{"compound": "Al8Mo3", "space_group": "C2/m", "system": "added Mo atom, having taken the site of one Al, which it pushed off, cell with β = 101°", "method": "RPBE + dilute-defect thermodynamics", "remark": "not checked against measurements", "low-T effective defect formation energy, E_f^eff, for the on-stoichiometry crystal [eV]": 5.16}
{"compound": "InP", "space_group": "F-43m", "system": "In vacancy at the P core of the perfect 60° dislocation, Burgers vector 1/2⟨110⟩, line along ⟨110⟩, glide plane (111), core structure: glide set, with a 5/7 ring and a single period, one defect per 16.7 Å of line", "method": "r2SCAN", "remark": "not checked against measurements; includes the potential of a charged line, which depends on the cell; a neighbour fills the vacancy at the core or in the bulk", "(+1/-1) transition level above the bulk valence band maximum for the defect at the dislocation core [eV]": 0.72}
{"compound": "amorphous In-Ga-Zn oxide (In:Ga:Zn = 4:2:3)", "system": "In atom (bonded to 6 O; 3.87 Å from the defect) at an O vacancy holding one H (charge -1; as H on metal; the missing O was bonded to 1 In, 1 Ga and 2 Zn; nearest metals Zn at 1.6 Å, Ga at 1.7 Å, Zn at 2.0 Å, In at 2.6 Å and Zn at 3.2 Å)", "method": "r2SCAN", "remark": "not checked against measurements; a learned potential made the glass; it may ionize in a larger cell; metals trap two of the electrons, and in HSE06 such forms are almost never as stable as charge +1; without the cell's charged background, about 0.2 eV higher per unit of positive charge; with the core hole its sign may differ", "In 1s XPS binding energy shift (initial-state approximation) referenced to the mean of all In sites in the defect-free film [eV]": 0.27, "change in the atom's initial-state In 1s binding energy on introducing the defect [eV]": -0.16}
{"compound": "CoCp(CO)2 adsorbed on bare Ti(0001)", "system": "coverage 0.84 per nm², intact", "method": "r²SCAN+rVV10", "remark": "partly dissociated, with a bond stretched by over 18%; may include a change of the slab's magnetic state; the slab's magnetism is unchecked; the slab's magnetism is probably much exaggerated", "largest change in cobalt-carbon bond length on adsorption [angstrom]": 2.235}